Calculated properties

We ran HSE06 on Cs₂CuMnI₅Cl (Fmm2) (remark: doubtful: it includes the strain energy of another functional's geometry) and found that its ΔH_mix relative to Cs₂CuMnCl₆ (I4/mmm) and Cs₂CuMnI₆ (I4/mmm) is 0.251 meV/atom.
When Cs₂CuMnI₂Cl₄ (Fmmm) is calculated with LDA+U (remark: doubtful: it includes the strain energy of another functional's geometry), the ΔH_mix relative to Cs₂CuMnCl₆ (I4/mmm) and Cs₂CuMnI₆ (I4/mmm) is 28.95 meV/atom.